First-principles data

[r2SCAN] ordered ZnSe0.25S0.75(100) surface [No. 215]: surface energy σ = 0.72 J/m²
[Boltzmann equation in r²SCAN+rVV10] Cu2BeSnTe4 [I-4]: off-diagonal fraction κOD/κL at room temperature (BTE, r2SCAN) = 0.57 %, κL,max/κL,min at room temperature (r2SCAN, BTE) = 1.17, κ_lat along the lowest-conductivity axis (T = 300 K, BTE, r²SCAN) = 8.39 W/(m·K), average relative linewidth ⟨Γ/ω⟩ at room temperature from the r2SCAN phonon Boltzmann equation = 1.01 %, directionally averaged lattice thermal conductivity κL at room temperature from the r2SCAN phonon BTE = 9.36 W/(m·K)
[r2SCAN] DyNi4B(11-22) surface [No. 191], no spin: work function Φ = 4.05 eV
[r2SCAN] Al7O3N5(10-11) surface [No. 160] (remark: may be polar): surface energy σ = 2.37 J/m²
[Boltzmann equation in r²SCAN+U, with Cs's mass set to 23] langbeinite-type Cs2Ni2Mo3O12, temperature: 300, mass of: Cs, mass: 23.0 (remark: without scattering by spins): directionally averaged κL at room temperature from the r2SCAN+U phonon BTE with one element's mass altered = 1.02 W/(m·K), largest principal value of the r2SCAN+U BTE lattice thermal conductivity tensor at room temperature after mass substitution on one element = 1.02 W/(m·K), lattice thermal conductivity along the least conductive direction at room temperature (BTE, r2SCAN+U, atomic mass of one element modified) = 1.02 W/(m·K), lattice thermal conductivity anisotropy ratio κ_max/κ_min at room temperature (BTE, r2SCAN+U, one element's mass changed) = 1.00, average isotopically pure lattice thermal conductivity at room temperature (BTE, r2SCAN+U, atomic mass of one element modified) = 1.02 W/(m·K), a-axis lattice thermal conductivity at room temperature (BTE, r2SCAN+U, atomic mass of one element modified) = 1.02 W/(m·K)
[r2SCAN] K2GaAlO4 [Pbca]: magnetic moment per atom = 0.00 μB per atom
[r2SCAN] VMo [No. 227]: volumetric mass density = 8.48 g/cc, signed distance to the hull of all other phases (positive above) = 22 meV per atom, cohesive energy Ec = 5.26 eV/atom, DOS at the Fermi level = 0.78 per eV per atom
[DD-r²SCANH with spin-orbit coupling] ordered Hg0.5Cd0.5O [No. 166]: difference between the lowest direct and fundamental band gaps (E_dir − Eg) in DD-r2SCANH = 0.02 eV
[r2SCAN] NaPb2LaSnSe5 [No. 1]: calculated Eg^dir = 1.42 eV
[HSEsol] KScSiS4 [C2/m]: average volume per atom = 24.1 Å³/atom
[r²SCAN+U with independent particles and HSE06's gap, at long wavelengths] LaMoO3 [Pnma], gap: HSE06, wavelength: 589, thickness: 500: static refractive index in the independent-particle approximation = 2.33, long-wavelength birefringence in the independent-particle approximation = 0.039
[PBEsol] Sc5Se4 [R-3m], (10-14) surface: surface energy σ = 0.99 J/m²
[rev-vdW-DF2] Cs2NaSbCl6 double perovskite [Fm-3m]: volumetric mass density = 3.34 g/cc, signed distance to the hull of all other phases (positive above) = -2 meV per atom
[r2SCAN] WRe(111) surface [No. 129]: surface energy σ = 3.49 J/m²
[r2SCAN] NbMoCH [P4/mmm]: bulk modulus B0 = 286 GPa
[r²SCAN+rVV10] As2Te [P-3m1], (0001) surface: surface energy σ = 0.22 J/m²